First-principles data

* wurtzite beryllium oxide, F_O, total magnetic moment 1 μB for q = -2 and 0 μB for q = -3, metastable configuration at q = -2: HSE (remark: it has rearranged away from the named sites; one charge is never the lowest (negative U); one vibration describes it poorly; such barriers missed their lab check, and real ones can be far lower) electron capture barrier Eb (classical, CCD, initial charge state q = -2) 0.16 eV, nonradiative electron capture barrier in the Marcus approximation, charge state -2 before capture 0.08 eV